Calculations on a neutral vacancy on the tungsten sublattice (next to 6 S) in hexagonal S1 Se1 W1 [P$\bar{6}$m2] (24-atom cell) with DFT (LDA) (remark: doubtful) yield a net spin moment of the cell of 0.000 μB. With DFT-PBE, we obtain for a neutral vacancy on the phosphorus sublattice in rhombohedral ordered AlP$_{0.5}$As$_{0.5}$ [R3m] (28-atom cell) a net spin moment of the cell of 1 μB and a largest spin moment on one atom of 0.056 μB. With DFT-PBE, we obtain for tantalum-site tungsten (7-fold site) in orthorhombic ordered Ta$_{1.5}$Nb$_{0.5}$O$_{5}$ [Pmm2] (1 in 6) (remark: doubtful) a net spin moment of the cell of 0.332 μB and a largest spin moment on one atom of 0.115 μB. With DFT-r2SCAN, we obtain for a neutral vacancy on the scandium sublattice (site 1 of 2) in tetragonal In1 N4 Sc2 Y1 [I$\bar{4}$m2] (under -0.75% of biaxial strain in the (001) plane, 40-atom cell) (remark: doubtful: the moment doesn't fit the electron count, so bands are partly filled on this k-mesh) a net spin moment of the cell of 1.63 μB and a largest spin moment on one atom of 0.408 μB. With RPBE, we obtain for a neutral As vacancy in In2PAs [P-4m2] (32-atom cell) (remark: doubtful) a net spin moment of the cell of 0.497 μB and a largest spin moment on one atom of 0.028 μB. With mBJ, we obtain for Se substituting for Cl in matlockite-type BaFCl [P4/nmm] (1 in 8) a net spin moment of the cell of 1 μB and a largest spin moment on one atom of 0.612 μB. With DFT-PBE, we obtain for Cl substituting for O (site 4 of 4) in MgZnW2O8 [P2] (1 in 16) a net spin moment of the cell of 1 μB. With DFT-PBEsol, we obtain for a neutral vacancy on the sodium sublattice in P2-type sodium cobalt oxide (32-atom cell) a net spin moment of the cell of 1 μB and a largest spin moment on one atom of 0.110 μB. Calculations on selenium-site chlorine in orthorhombic silicon diselenide [Ibam] (4.17% Cl) with DFT-PBEsol (remark: doubtful: the cell may not be fully relaxed) yield a net spin moment of the cell of 0.109 μB and a largest spin moment on one atom of 0.014 μB. Calculations on magnesium-site manganese in cubic Ca1 Mg4 Y1 [F$\bar{4}$3m] (1 in 16) with DFT-PBEsol (remark: doubtful) yield a net spin moment of the cell of 4.036 μB. With DFT-r2SCAN, we obtain for N substituting for O (site 1 of 3) in Si2CO6 [C2] (16.7% N) a net spin moment of the cell of 1 μB and a largest spin moment on one atom of 0.428 μB. With DFT-r2SCAN, we obtain for a neutral vacancy on the cadmium sublattice (site 1 of 6) in monoclinic Cd3 S1 Se2 [Cm] (36-atom cell) (remark: doubtful: the moment doesn't fit the electron count, so bands are partly filled on this k-mesh) a net spin moment of the cell of 1.182 μB and a largest spin moment on one atom of 0.182 μB. With DFT (LDA), we obtain for a neutral vacancy on the magnesium sublattice in trigonal magnesium germanium nitride [P3m1] (under -2.25% of biaxial strain in the (0001) plane (on the ordered crystal's own axes), 36-atom cell) a net spin moment of the cell of 2 μB and a largest spin moment on one atom of 0.541 μB. With RPBE, we obtain for silicon-site indium (site 1 of 2) in tetragonal Hf1 O8 Si2 Zr1 [I$\bar{4}$] (1 in 4) (remark: doubtful) a net spin moment of the cell of 0.004 μB and a largest spin moment on one atom of 0.001 μB. Calculations on arsenic-site tin in orthorhombic As2 Cs2 Si1 [Ibam] (25% Sn) with PBE+D3(BJ) yield a net spin moment of the cell of 0.969 μB and a largest spin moment on one atom of 0.663 μB. With DFT-PBEsol, we obtain for a neutral vacancy on the hafnium sublattice (8-fold site) in tetragonal ordered Hf$_{0.75}$Ti$_{0.25}$O$_{2}$ [I$\bar{4}$2m] (24-atom cell) (remark: doubtful) a net spin moment of the cell of 4.001 μB.